DFT results

SevenNet-0 (machine-learned potential) predicts that Bi2In3O14Y3 (space group C2, No. 5) has a formation energy per atom of -2.00 eV atom⁻¹.